First-principles data

## barium nickel copper phosphide (BaNiCuP2) in I-4m2
r2SCAN meta-GGA results
Fermi-level DOS projected onto Ba 5d orbitals (per eV per Ba atom): 0.43
Fermi-level DOS projected onto Ni 3d orbitals (per eV per Ni atom): 0.81
Fermi-level DOS projected onto Cu 3d orbitals (per eV per Cu atom): 0.23
Fermi-level DOS projected onto P 3p orbitals (per eV per P atom): 0.61